{"compound": "Cu substituting for W at the coincidence interface of tetragonal WSi2(110) with Ta-terminated WC-type TaN(0001)", "system": "one solute atom per 0.71 nm², matched at 4:9 surface cells, rotated by 0.2°, TaN strained by 3.1% and 2.3%", "method": "r2SCAN", "remark": "not checked against measurements; an idealized interface, with no sites tried inside the TaN", "segregation energy at the most stable site, relative to a substitutional site in bulk WSi2 (negative = favorable segregation) [eV]": -2.44}
{"compound": "AsGa", "system": "V_As-Ga_As pair, charge +2, spin 1/2, about Cs symmetry, nucleus: Ga with 3 As at 2.43 to 2.47 Å and 1 Ga at 2.46 Å, 2.46 Å from the atom with the most spin, mean of 2 alike", "method": "r2SCAN on HSE06 geometries", "remark": "probably depends on the cell's size; the isotropic part lacks core polarization; in a test radical the isotropic part was over 25% off the all-electron value", "gallium-69 contact hyperfine constant [MHz]": 231, "axial hyperfine coupling constant b of ⁶⁹Ga (with A∥ = a + 2b) [MHz]": 41.2}